According to SCAN+rVV10, Cu$_2$ZnSiO$_4$ (space group C2/m) (remark: doubtful) has a hole mass (harmonic mean over directions) of 2.119 m_e.